First-principles data

According to DFT (r2SCAN), Sc5Bi4Te (Immm) (on the lattice of Sc5Bi4Se) has an electronic DOS in a window of about ±0.2 eV centered on the Fermi energy of 0.281 states/eV per atom.

According to TM, NiGaSn2O6 (R3, rhombohedral) has an electronic DOS in a window of about ±0.2 eV centered on the Fermi energy of 0.296 states/eV per atom, a spin polarisation near the Fermi level of -75.28 % and a max. atomic spin moment m_s of 1.436 Bohr magnetons.